Calculated properties

[GGA-PBEsol] α-cristobalite SiO2(101) with 4.9 single silanols per nm², band of the skeletal bend at C bonded to O and Ru (mixed with the skeletal bend at Ru bonded to six C and O; the highest in wavenumber of 3 such; 2 modes per cell) at the reacting site after the step Ru(chd)(CO)3 → Ru(chd)(CO)2* + CO (chd = 1,3-cyclohexadiene), 1.6 nm² cell (remark: such values missed their lab check in r2SCAN+rVV10; the product may have lower forms): harmonic wavenumber (intensity-weighted mean) = 572 cm-1
[optB88-vdW//rev-vdW-DF2] CH3C(O)2CHC(O)O* + O* → CH3C(O)2CC(O)O* + OH* step on the (100) surface of Rh (remark: not checked against measurements): reaction energy (each species adsorbed separately) = 0.12 eV
[PBEsol ΔSCF on r2SCAN geometries] 2H-MoS2, complex formed by C substituting for S and P substituting for S, 2H polytype, at the measured lattice, charge -1, atom: P with 1 C at 2.10 Å and 3 Mo at 2.43 Å, part of the defect (remark: such values missed their lab check, which had only other elements): core-level P 2p binding-energy shift (relative to P on S's site at charge -1) = 0.70 eV
[TASK on r2SCAN geometries] wurtzite CdS, space group P6₃mc (No. 186), doped with Al at 2.78% of the Cd sites (5.5×10^20 cm^-3), periodically arranged neutral impurities, cell dimensions from r2SCAN+rVV10 for the undoped crystal, no spin-orbit interaction (remark: not checked against measurements): calculated band gap of the undoped host = 2.785 eV
[GGA-PBEsol] H/Si(110) (H-capped everywhere but the reacting site), band of the Si-H stretch of SiH bonded to Ge and two Si (one mode per cell) at the reacting site after the step B2H6(g) → BH3* + BH3(g) (at two bonded surface atoms (bare Ge and bare Ge)), simulation cell of 1.3 nm² (remark: not checked against measurements; the product may have lower forms; rough, from few k-points): infrared intensity (per cell, summed over both in-plane directions) = 62 km/mol
[HSE] monoclinic HfO2 (P21/c, no. 14), complex formed by Si substituting for Hf and Ti substituting for Hf, charge -1, spin 1/2, about C1 symmetry, nucleus: Hf with 7 O at 2.05 to 2.25 Å, 3.33 Å from the atom with the most spin (remark: hardly checked against measurements for such a metal; the isotropic part lacks core polarization): principal ¹⁷⁷Hf hyperfine value (smallest in size) = 10.2 MHz, principal ¹⁷⁷Hf hyperfine value (middle in size) = 10.8 MHz, principal ¹⁷⁷Hf hyperfine value (largest in size) = 11.2 MHz
[r²SCAN] amorphous In-Ga-Zn oxide (In:Ga:Zn = 1:2:1), O atom (bonded to 1 In, 2 Ga and 1 Zn; 3.60 Å from the defect) at an O vacancy (charge 0; the missing O was bonded to 1 In and 2 Zn; nearest metals Zn at 1.6 Å, In at 1.6 Å, Zn at 1.9 Å, Ga at 3.4 Å and Ga at 3.6 Å) (remark: not checked against measurements; a learned potential made the glass; with the core hole its sign may differ): initial-state O 1s binding-energy shift (relative to its element's mean in the defect-free film) = 0.46 eV, initial-state O 1s binding-energy shift (relative to the same atom without the defect) = -0.12 eV
[GGA-PBEsol] a single Ta adatom on Ir(110): energy change on exchange with a surface atom = -0.465 eV
[r²SCAN] ZnSe (space group F-43m) doped with Br to 1.4×10²¹ cm⁻³ (6.25% substitution of Se), neutral dopants arranged periodically, fixed undoped r2SCAN cell, without spin-orbit interaction (remark: the same calculation in HSE06 missed its lab check): calculated change in the band gap on doping (between the host-like band edges) = -0.001 eV
[PBEsol on rescaled r2SCAN geometries] orthorhombic TiSi2 (Fddd, no. 70), substrate-free layer, 1.24 nm thick, parallel to the (010) plane, 18-atomic-layer slab, a shortest and c longest, Si termination on both sides, each cut 0.72 Å above the next Ti plane, ordered H overlayer adsorbed on the top side at a coverage of 4.9 atoms nm⁻², T = 300 K, I ∥ [10-1] (remark: not checked against measurements): ballistic conductance per width (Fermi level shifted by -0.2 eV) = 6.74 G₀/nm, ballistic conductance per width (Fermi level shifted by -0.1 eV) = 5.94 G₀/nm, ballistic conductance per width (Fermi level shifted by +0.1 eV) = 6.06 G₀/nm, ballistic conductance per width (Fermi level shifted by +0.2 eV) = 5.81 G₀/nm
[r2SCAN+rVV10] layered hexagonal (held flat) Al0.75Sc0.25N with C on 2.08% of the anion sites and O on 2.08% of the anion sites, fully relaxed Al36Sc12CN46O supercell, one special quasi-random structure: effective coordination number of Al = 4.5, mean bond length of Al = 1.963 Å, effective coordination number of Sc = 4.9, mean bond length of Sc = 2.107 Å, effective coordination number of N = 4.5, mean bond length of N = 1.992 Å
[r2SCAN on HSE06 geometries] wurtzite ZnO, Tc substituting for Zn, charge +1, spin 2, about Cs symmetry, nucleus: O with 3 Zn at 1.95 to 2.03 Å and 1 Tc at 2.05 Å, 2.05 Å from the atom with the most spin, mean of 2 alike (remark: in a test radical the isotropic part was over 25% off the all-electron value): isotropic ¹⁷O hyperfine coupling a = -12.2 MHz, axial ¹⁷O hyperfine coupling b (A∥ = a + 2b) = 1.22 MHz
[r2SCAN+rVV10] ferroelectric o-phase (Pca21) HfO2 (111) layer between two grounded Ru (0001) contacts, 6 cation planes thick, hcp Ru strained to fit the film, abrupt single-domain model, polarization counted from cubic fluorite, polarized from bottom to top, with one O vacancy just under cation plane 6 from the bottom (by its place in the cubic fluorite), on a site that is threefold in the bulk, one per 45 Å², neutral cell (remark: not checked against measurements): vacancy formation energy (relative to O2 at 0 K, uncorrected) = 5.35 eV, number of electrons that the defect gives the bottom electrode's own atoms (Bader) = 0.08, number of electrons that the defect gives the top electrode's own atoms (Bader) = 0.54
[LAK on r2SCAN geometries] amorphous Ga-Zn oxide (Ga:Zn = 5:1), O atom (bonded to 3 Ga; to 2 Ga and 1 Zn without the defect; 3.24 Å from the defect) at an O vacancy (charge +2; the missing O was bonded to 3 Ga; nearest metals Ga at 2.1 Å, Ga at 2.6 Å, Ga at 2.7 Å, Ga at 2.9 Å and Ga at 3.8 Å) (remark: such values missed their lab check; a learned potential made the glass; includes a lasting rearrangement of the glass): quadrupole coupling C_Q of ¹⁷O = 5.67 MHz
[GGA-PBEsol] cubic ZrN (Fm-3m, no. 225), under negative hydrostatic pressure (remark: past the first instability in r2SCAN): hydrostatic tensile stress (at 20% mean linear strain) = 43.7 GPa
[harmonic transition-state theory on rev-vdW-DF2] the reaction CH3OH* → CH3O* + H* on Ru(0001) precovered with 1.3 (Cp) per nm², 1.59 nm² cell (remark: this method missed its lab check on clean surfaces' barriers): log10 of the forward rate constant in s⁻¹ (200 °C) = 8.5, log10 of the forward rate constant in s⁻¹ (300 °C) = 9.3, log10 of the forward rate constant in s⁻¹ (400 °C) = 9.8, log10 of the backward rate constant in s⁻¹ (300 °C, per site at unit coverages) = 3.1
[PBEsol on HSE06 geometries] rutile SnO2 (P42/mnm, no. 136), complex formed by Zn substituting for Sn and an O vacancy defect, charge +1, spin 1/2, about Cs symmetry, nucleus: Sn with 6 O at 2.04 to 2.08 Å, 4.77 Å from the atom with the most spin, mean of 2 alike (remark: the isotropic part lacks core polarization): isotropic ¹¹⁹Sn hyperfine coupling a = 27.5 MHz, axial ¹¹⁹Sn hyperfine coupling b (A∥ = a + 2b) = -0.77 MHz
[r2SCAN+rVV10] five-coordinate site of CrF3(01-12), top Cr atom (originally bonded to 5 F) carrying 2 acac (the surface has 2 F fewer), cell area 1.27 nm² (remark: a state may be metastable; crowded by its periodic images): Bader charge of the Cr atom = 2.05 e, total Bader charge of the ligands = -0.93 e, outward displacement of the Cr atom = 0.20 Å, length of the Cr atom's shortest bond to the surface = 1.87 Å, number of the Cr atom's remaining bonds to the surface = 4
[r²SCAN] amorphous In-Zn-O with In:Zn = 1:1, O atom (bonded to 3 In and 1 Zn; 2.44 Å from the defect) at an O vacancy with one H 2.3 Å away (charge -1; as H on metal; the missing O was bonded to 1 In and 3 Zn; the metals nearest to the vacant site are In at 1.5 Å, Zn at 1.7 Å, Zn at 1.9 Å, Zn at 2.4 Å and Zn at 3.4 Å) (remark: such values missed their lab check; a learned potential made the glass; it may ionize in a larger cell; metals trap two of the electrons, and in HSE06 such forms are almost never as stable as charge +1; the sign means little, as η is near 1): quadrupole coupling C_Q of ¹⁷O = -0.78 MHz, field-gradient asymmetry η = 0.92
[ωB97M-V/SMD//B3LYP-D4] second intermediate formed when HF with H3O⁺ cleaves the Si-N bond of SiF3-NHBH2 (cluster model of SiBN) in water, 3 further explicit waters, etchant at 1 mol/L, its parts already together, associative path; at this point: adduct: Si-N Wiberg bond order (bond to the leaving group) = 0.39, intrinsic atomic orbital charge on the central Si = 2.08 e, intrinsic atomic orbital charge on the leaving N = -0.83 e
[DD-PBE0 on r2SCAN geometries] Ag interstitial in hydrogenated amorphous silicon carbonitride (a-SiCN:H, 21 at.% H), ensemble mean over amorphous models, lowest-energy site in each (remark: not checked against measurements; the glass is a bond-switching model; the guest binds to a flaw of the glass in some cells): transition level above valence band (+1/-1) = 2.31 eV
[RPBE ΔSCF on r2SCAN+rVV10 geometries] Mo(110), with half a layer of O in threefold hollows (2×1), O atom (in ClMoO2; bonded to Mo, and to Mo of the surface) of the adsorbed product of the step MoO2Cl2 → MoO2Cl* + Cl*, coverage 0.89 per nm² (remark: its lab check passed, but had no case like this; the product may have lower forms): core-level O 1s binding energy (from the Fermi level, calibrated to one measured line) = 530.16 eV
[harmonic transition-state theory on rev-vdW-DF2] reaction Ta(Cp)* → Ta(cyclo[CCHCHCHCH])* + H* on Si-terminated TaSi2(10-12) precovered with 11.8 Si per nm², A = 1.53 nm² (remark: this method missed its lab check on clean surfaces' barriers): log10 of the forward rate constant in s⁻¹ (200 °C) = -7.8, log10 of the forward rate constant in s⁻¹ (300 °C) = -4.1, log10 of the forward rate constant in s⁻¹ (400 °C) = -1.5, log10 of the backward rate constant in s⁻¹ (300 °C, per site at unit coverages) = -1.9
[r2SCAN+rVV10] a shorted capacitor of wurtzite Al0.67Sc0.33N (0001) between VN(001) electrodes, 8 cation planes thick, ordered alloy with zigzag chains of the rarer cation, rock-salt VN strained to fit the film, abrupt single-domain model (remark: the same calculation in HSE06 missed its lab check; sensitive to spin): electron barrier (interface that the polarization points away from) = 1.43 eV, electron barrier (interface that the polarization points toward) = 0.62 eV, hole barrier (interface that the polarization points away from) = 1.58 eV, hole barrier (interface that the polarization points toward) = 2.39 eV